Simulation summary

[PBE+D3] beta-dimolybdenum nitride: unit-cell parameter a = 4.224 Å, cell length c = 7.935 Å [lab value: a = 4.21, c = 8.06 Å (tetragonal)]
[r2SCAN0] Na2ZnGe2S6 (Cc): unit-cell parameter a = 7.304 Å, unit-cell parameter b = 12.351 Å, cell length c = 11.506 Å, angle between the a and c axes = 100.69 °